First-principles data

At the r²SCAN level, substitutional N on an O site near the amorphous HfO₂/amorphous InGa₃Zn₂O₈ interface (2.3 Å into the amorphous InGa3Zn2O8 from interface 1, at a site bonded to 2 Ga + 1 In) (remark: one site in one model; shallow levels aren't counted; includes a wider rearrangement of the stack; a more oxidized form may be more stable; its depth differs with its charge) shows a most stable defect charge state with the Fermi energy at the amorphous InGa₃Zn₂O₈ valence-band edge of 5 e and a charge state of lowest formation energy at the conduction band minimum of amorphous InGa₃Zn₂O₈ of -1 e.